Computed values

LaNbVSi2C [P4/mmm], 1 + 1 superlattice by DFT (PBEsol) => electronic DOS in a window of about ±0.4 eV centered on the Fermi energy 0.609 states/eV per atom